Computed values

When LuSnSbTe4 (R3m) is calculated with optPBE-vdW, the hole mass (harmonic mean over directions) is 0.627 m_e.
When BaSrTeBr2 (P2/m) is calculated with rVV10, the hole mass (harmonic mean over directions) is 0.752 m_e, the shear modulus (Hill average) is 8.97 GPa, the Young's modulus (Hill average) is 23.37 GPa, the highest zone-centre vibration of the computed cell is 144.1 cm⁻¹, the energy of mixing from Sr2TeBr2 and Ba2TeBr2 in the R-3m structure is 3.213 meV/atom and the Poisson's ratio (Hill average) is 0.303.
When Cs2ZnPbCl6 (Fm-3m) is calculated with DFT (r2SCAN), the hole mass (harmonic mean over directions) is 0.660 m_e.
We ran MVS on Mg2LuNbO6 (R3) (remark: doubtful) and found that its hole mass (harmonic mean over directions) is 2.014 m_e.
We ran TASK on Ba2SrS3 (P-3m1) and found that its hole mass (harmonic mean over directions) is 0.683 m_e.
We ran DFT (r2SCAN) on Ba3HfZr2O9 (P-3m1) (remark: doubtful) and found that its hole mass (harmonic mean over directions) is 1.276 m_e.
When GaAl4Sb2As3 (R3m) is calculated with DFT (r2SCAN), the hole mass (harmonic mean over directions) is 0.242 m_e.
We ran DFT (r2SCAN) on K2NaRhI4Br2 (C2/m) (remark: doubtful) and found that its hole mass (harmonic mean over directions) is 1.248 m_e.
We ran DFT (PBEsol) on CsNa2SbSe3S (Cm) and found that its hole mass (harmonic mean over directions) is 1.415 m_e, its shear modulus (Hill average) is 7.28 GPa, its Young's modulus (Hill average) is 19.14 GPa, its highest zone-centre vibration of the computed cell is 357.5 cm⁻¹, its energy of mixing from CsNa2SbSe4 and CsNa2SbS4 in the I-42m structure is 0.490 meV/atom and its Poisson's ratio (Hill average) is 0.314.
When Rb3AuI2 (I4/mmm) is calculated with DFT (PBEsol), the hole mass (harmonic mean over directions) is 1.819 m_e, the shear modulus (Hill average) is 5.18 GPa, the Young's modulus (Hill average) is 13.43 GPa, the elastic constant C11 is 17.71 GPa and the elastic constant C12 is 12.50 GPa.
We ran DFT (PBEsol) on BaSrAuSb (F-43m) and found that its hole mass (harmonic mean over directions) is 0.238 m_e, its shear modulus (Hill average) is 20.47 GPa, its Young's modulus (Hill average) is 52.40 GPa, its elastic constant C11 is 75.01 GPa and its elastic constant C12 is 21.96 GPa.
When Sc2S2Se (Immm) is calculated with optB88-vdW (remark: doubtful), the hole mass (harmonic mean over directions) is 0.340 m_e.
We ran r2SCAN-L on LiH3SO (C2/m) (remark: doubtful) and found that its hole mass (harmonic mean over directions) is 1.849 m_e.
We ran DFT (r2SCAN) on MgLu2HfO6 (R-3) (remark: doubtful) and found that its hole mass (harmonic mean over directions) is 3.837 m_e.
When TiSnS4 (I-4) is calculated with DFT (r2SCAN), the hole mass (harmonic mean over directions) is 0.954 m_e.
When TlNaAg2Se2 (P-3m1) is calculated with DFT (r2SCAN) (remark: doubtful: the gap is so narrow that the bands may be inverted), the hole mass (harmonic mean over directions) is 0.613 m_e.
We ran SOGGA on Bi4S4ICl3 (P3m1) (remark: doubtful) and found that its hole mass (harmonic mean over directions) is 1.164 m_e.
We ran DFT (PBEsol) on BaYSe2F (P4/mmm) and found that its hole mass (harmonic mean over directions) is 0.426 m_e, its shear modulus (Hill average) is 32.93 GPa, its Young's modulus (Hill average) is 83.56 GPa, its elastic constant C11 is 128.5 GPa and its elastic constant C12 is 29.65 GPa.
We ran r2SCAN+rVV10 on HfPtS3Se (Cm) (remark: doubtful) and found that its hole mass (harmonic mean over directions) is 0.469 m_e.
We ran DFT (r2SCAN) on Ca2MgS3 (Cc) (remark: doubtful) and found that its hole mass (harmonic mean over directions) is 7.529 m_e.
When AlGaTa2O8 (Cm) is calculated with r2SCAN+D3(BJ) (remark: doubtful), the hole mass (harmonic mean over directions) is 2.868 m_e.
When KCaBN2 (I-4m2) is calculated with DFT (LDA), the hole mass (harmonic mean over directions) is 2.917 m_e.
We ran DFT (PBEsol) on CaMg2Sb2 (P-3m1) and found that its hole mass (harmonic mean over directions) is 0.207 m_e.
When HfTi2SnC4 (P3m1) is calculated with TASK (remark: doubtful), the hole mass (harmonic mean over directions) is 0.776 m_e.